Computed values

According to r²SCAN on r²SCAN+rVV10 geometries, the adsorbed product of the step O-H* + AlMe3 → O-AlMe2* + CH4 on hydroxylated monoclinic HfO2(-111), with 2.3 terminal OH, 2.3 bridging OH and 2.3 H2O per nm² (coverage 0.76 per nm²) (remark: the product may have lower forms) has a change in the vacuum energy level from the adsorbate-free to the adsorbate-covered surface of 0.32 eV. At the r²SCAN on r²SCAN+rVV10 geometries level, the adsorbed product of the step O-TaCl4* + NH3 → O-TaCl3(NH2)* + HCl (earlier: TaCl5 binds at O-H and loses Cl as HCl) on α-cristobalite SiO2(101) with 4.9 single silanols per nm² (coverage 0.61 per nm²) (remark: the product may have lower forms) shows a change in the vacuum energy level from the adsorbate-free to the adsorbate-covered surface of 0.01 eV.